DFT results

| Formula | Symmetry | Theory | Average nearest-neighbor distance at the 5-coordinate Cu site [Å] |
|---|---|---|---|
| Na4Cu2I5Cl | C2/m | HSE | 2.870 |